Computed values

Task: estimate the PBE0-D3(BJ)//ωB97X-D3(BJ) result for the protonolysis reaction Rh(CH2CHCH2)(CO)2(g) + CH3CH2OH(g) → Rh(CH3CH2O)(CO)2(g) + CH3CHCH2(g) (remark: the same calculation in ωB97M-V missed its lab check on transition metals' reaction enthalpies).
Answer: reaction enthalpy at 298 K 81.3 kJ/mol

Task: estimate the PBEsol at r²SCAN's lattice result for the complex formed by Hf replacing Y and an O interstitial in cubic yttrium sesquioxide (charge -1, C1 symmetry, local vibrational mode: the 3rd highest of 3, mostly of atoms other than the defect's O) (remark: its lab check passed, but had no case like this; may lie within the host's longitudinal optical band).
Answer: harmonic wavenumber 604 cm-1

Q: What does binary-encounter-Bethe (BEB) theory on Hartree-Fock orbitals with an ωB97M-V threshold give for gaseous SnMe3(NCO) (name: (isocyanato)trimethyltin) (remark: this method missed its lab check)?
A: The peak total electron-impact ionization cross section is 16.1 Å².

Q: What does r²SCAN+rVV10 give for P42/nmc tetragonal Hf0.25Zr0.75O2, Ca on 6.25% of cation sites, compensating O vacancies on 3.12% of O sites (0 GPa, Zr23Hf7Ca2O62 quasirandom supercell, single configuration) (remark: the tetragonal cell is distorted, and is tetragonal only on average)?
A: The effective coordination number of O is 3.5 and the mean bond length of O is 2.153 Å.

Q: What does r²SCAN+rVV10 give for a slab model of the monoclinic Hf0.5Zr0.5O2 (-101) surface (P21/c, free-standing, 8 cation layers) (interleaved Hf and Zr planes, top and bottom surfaces each with 5 H2O adsorbed per 35 Å² cell) (remark: not checked against measurements; some molecules are loosely bound and turn easily; sensitive to the arrangement of H)?
A: The change in ionisation energy from the bare film (from the bulk band edge, mean of both faces) is -0.70 eV.

Q: What does TASK on r²SCAN geometries give for zinc-blende SiC (3C, F-43m) with 6.25% Pb substitution on the C sublattice (3.0×10²¹ dopants/cm³) (neutral dopants in a periodic supercell, undoped r2SCAN lattice parameters, without SOC) (remark: not checked against measurements; the doped cell is a semimetal)?
A: The band velocity relative to the undoped band's (corrected for the array's band folding, conduction band, at the level that one electron per dopant would reach) is 1.03, the spectral weight kept by the unfolded band (conduction band, at the level that one electron per dopant would reach) is 68 %, the share of the band on Pb (conduction band, at the level that one electron per dopant would reach) is 10 % and the share of the band on the replaced atom before doping (conduction band, at the level that one electron per dopant would reach) is 1.6 %.

Task: estimate the RPBE//rev-vdW-DF2 result for the reaction Ru(acac)3* → Ru(acac)2* + acac* on Ru(10-15) predosed with 5.9 CO per nm² (1.69 nm² cell, acac: acetylacetonate) (remark: the reactant is unbound in this method, so this means little).
Answer: activation barrier from the adsorbed reactant 0.18 eV

Task: estimate the DFT (r2SCAN) result for the complex formed by Zr replacing Si and Li at an interstitial site in alpha-quartz silicon(IV) oxide (space group P3_221, trigonal) (minimum-energy configuration at every charge state) (remark: not checked against measurements).
Answer: transition level above valence band (+1/0) 5.28 eV, pressure coefficient of the transition level's height above the valence band (+1/0) 124 meV/GPa and pressure coefficient of the transition level's depth below the conduction band (+1/0) -31 meV/GPa

Task: estimate the LAK on r²SCAN geometries result for an O atom (bonded to 2 Ga and 1 Zn at 1.83 to 1.94 Å) in amorphous 1:2:1 indium-gallium-zinc oxide (defect-free, melt-quenched sample 6) (remark: such values missed their lab check; a learned potential made the glass).
Answer: quadrupole coupling C_Q of ¹⁷O 3.81 MHz

Task: estimate the DFT (r2SCAN) result for Ti at a Ru site of the [1-10] Σ9 (221) symmetric tilt grain boundary in RuAl with the CsCl structure (solute on the Ru site 1.3 Å away from the interface plane, boundary area of 0.80 nm² per solute atom) (remark: not checked against measurements).
Answer: segregation energy from a substitutional site in bulk RuAl (negative if bound) -0.86 eV

Q: What does RPBE give for a threefold-coordinated Ga with a dangling bond, bonded to two As and one O, near the interface of Al2O3 on the cation-terminated In0.5Ga0.5As(001) surface (0.5 Å into the In0.5Ga0.5As from interface 1, the upper cation-terminated (001) face of In0.5Ga0.5As against Al2O3, total charge 0, reaction: among the atoms of Ga• + HCl, a step that breaks As-In, In-O, O-Al and Cl-H and forms In-O, In-Cl, Ga-H and Al-O) (remark: one path at one site in one model; an end point may not be fully relaxed; not checked against measurements)?
A: The energy of the final state relative to the neutral dangling bond alone and HCl in the gas is 0.71 eV.

Task: estimate the G0W0@ωB97X-D3(BJ)//ωB97X-D3(BJ) result for gaseous ZrCl2(OEt) (name: dichloro(ethoxo)zirconium) (remark: not checked against measurements).
Answer: binding energy of occupied level 13 (counted from the highest, with levels of like energy grouped) 24.1 eV, binding energy of occupied level 14 (counted from the highest, with levels of like energy grouped) 24.5 eV, binding energy of occupied level 15 (counted from the highest, with levels of like energy grouped) 30.7 eV, binding energy of occupied level 16 (counted from the highest, with levels of like energy grouped) 37.2 eV and binding energy of occupied level 17 (counted from the highest, with levels of like energy grouped) 38.0 eV

Q: What does hybrid DFT (HSE06) give for F on O's site next to a vacancy of La in hexagonal La2O3 (space group P-3m1) (charge -3, spin 1/2, on the O site with 4 La at a mean 2.39 Å, about Cs symmetry, nucleus: F with 3 La at 2.48 to 2.49 Å, part of the defect, 2.48 Å from the atom with the most spin) (remark: in a test radical the isotropic part was over 25% off the all-electron value)?
A: The isotropic ¹⁹F hyperfine coupling a is 22.3 MHz and the axial ¹⁹F hyperfine coupling b (A∥ = a + 2b) is 26.9 MHz.

Task: estimate the DFT (r2SCAN) result for an In atom (with a share of the trapped electrons; neighbours O at 2.07, 2.21, 2.21, 2.38 and 2.42 Å; nearest metal Ga at 2.86 Å; 1.81 Å from the defect) at an O vacancy with one H 3.7 Å away (charge -1; as H on metal; the missing O was bonded to 4 In; the metals nearest to the vacant site are Ga at 1.7 Å, In at 1.7 Å, In at 1.8 Å, In at 3.2 Å and Zn at 3.6 Å) in amorphous 4:1:1 indium-gallium-zinc oxide (remark: a learned potential made the glass; it may ionize in a larger cell; metals trap two of the electrons, and in HSE06 such forms are almost never as stable as charge +1).
Answer: gain of s electrons in the atom's sphere (relative to the same atom without the defect) 0.06

Task: estimate the rev-vdW-DF2 result for the reaction Ni(Me-amd)2* → Ni(Me-amd)* + Me-amd* on Ni/Si-terminated NiSi(111) precovered with 5.2 Cl per nm² (1.54 nm² cell, Me-amd: N,N'-dimethylacetamidinate) (remark: the saddle has no imaginary mode on a rigid slab; the surface itself rearranges; the layer rearranges into a higher form than its reference, and a lower one may exist; the search may have missed a lower arrangement of the layer).
Answer: Ni-N distance in the transition state (breaking bond) 2.72 Å, net Bader charge on the adsorbate in the transition state -1.43 e and zero-point correction to the forward barrier -0.01 eV

Task: estimate the r²SCAN+rVV10 result for a C atom (in C2H5; bonded to 2 H and C, and to Ge of the surface; one of 2 alike) of the adsorbed product of the step ZnEt* → Zn* + Et* (earlier: ZnEt2 dissociates at its bond to Et) on clean Ge(100)-p(2×2) with buckled dimers (surface coverage 0.78 nm⁻²) (remark: the product may have lower forms).
Answer: bond length C-H 1.09 Å, bond length C-C 1.52 Å, bond length C-Ge (to the surface) 1.99 Å and height above the adsorbate-free surface's top heavy atom 1.4 Å

Task: estimate the RPBE ΔSCF on r²SCAN+rVV10 geometries result for a surface Co atom (bonded to H and 9 Co; level with the adsorbate-free surface's top heavy atom; one of 6 alike) beside the adsorbed product of the step SiH2* → SiH* + H* (earlier: SiH4 dissociates at its bond to H, then the fragment gives H to the face) on clean Co(0001) (surface coverage 1.19 nm⁻²) (remark: its lab check passed, but had no case like this; the product may have lower forms; about the mean of a spin-split line).
Answer: core-level Co 2p3/2 binding-energy shift (relative to the substrate's own line) -0.14 eV

Task: estimate the DFT (r2SCAN) result for the complex formed by a substitutional Sb atom and Cl at an interstitial site in c-elemental silicon (minimum-energy configuration at every charge state).
Answer: relaxation volume (charge 0) 29.6 Å³, slope of the formation energy with tensile biaxial strain in the (001) plane (charge 0, minimum over orientations) -241 meV/%, slope of the formation energy with tensile biaxial strain in the (001) plane (charge 0, maximum over orientations) -207 meV/%, slope of the formation energy with tensile strain under uniaxial stress along [110] (charge 0, minimum over orientations) -183 meV/% and slope of the formation energy with tensile strain under uniaxial stress along [110] (charge 0, maximum over orientations) -41 meV/%

Q: What does PBEsol on r²SCAN geometries give for an excess La atom in non-crystalline Ni55W45 (initially placed in the largest voids and relaxed, averaged over sites) (remark: the same calculation in r2SCAN missed its lab check; a learned potential made the glass; single hops understate the barrier to diffusion)?
A: The barrier of the easiest single hop is 2.46 eV.

Q: What does DFT (r2SCAN) give for the recoil ejection of HfF3 from the surface of fluorinated monoclinic HfO2(001), with 7.6 bridging F per nm², then modified (added HF: 0.9 per nm²) (kick along the outward normal to the group HfF3 as a whole with ligands that it shared with its neighbours, which has 4 Hf-O and 2 F-Hf bonds to the surface and whose Hf lies 1.74 Å below the highest atom, 1.06 nm² cell at 0 K)?
A: The mean Bader charge of the O bonded to it (before the kick) is -1.33 e.

Task: estimate the r²SCAN+rVV10//rev-vdW-DF2 result for the surface reaction CCO* → C2* + O* over η2-CuAl(001) (Al/Cu termination, b < c < a setting) (remark: not checked against measurements).
Answer: reaction energy (each species adsorbed separately) -0.41 eV

Q: What does LAK on r²SCAN geometries give for an In atom (bonded to 6 O at 2.11 to 2.30 Å) in amorphous In-Ga oxide (In:Ga = 3:1) (defect-free, quenched sample 8) (remark: such values missed their lab check, which had only other elements; a learned potential made the glass)?
A: The quadrupole coupling C_Q of ¹¹⁵In is -128 MHz.

Q: What does ωB97M-V//r²SCAN+rVV10 give for the reaction H2 → H* + H* (dissociative adsorption) on bare AlN(10-10) surface (0.93 nm² surface cell) (remark: r2SCAN+rVV10 missed its lab check on barriers)?
A: The activation barrier (from the adsorbed state) is 0.12 eV, the transition-state energy (relative to the separated reactants) is -0.15 eV and the reverse barrier is 1.25 eV.

Task: estimate the HSE06-D3//r²SCAN+rVV10 result for pyridine adsorbed on InP(100)-(2×2), ending in P dimers with one H each (coverage 0.72 per nm², intact) (remark: not checked against measurements).
Answer: adsorption energy (negative if bound) -0.79 eV